Computed values

Q: What does r2SCAN meta-GGA give for a Li atom occupying a Si lattice site (LiSi) in 4H-SiC (Wyckoff 2a site, 4-fold coordinated by C, mean neighbour distance 1.88 Å)?
A: The QTAIM charge of the Li atom with the defect in the 0 charge state is 0.86 e, the QTAIM charge of the Li atom with the defect in the -1 charge state is 0.85 e, the QTAIM charge of the Li atom with the defect in the -2 charge state is 0.85 e and the QTAIM charge of the Li atom with the defect in the -3 charge state is 0.84 e.

Task: estimate the r2SCAN meta-GGA result for Li in an interstitial position (Li$_\text{i}$) in anatase TiO$_{2}$ (No. 141).
Answer: QTAIM charge of the Li atom with the defect in the +1 charge state 0.88 e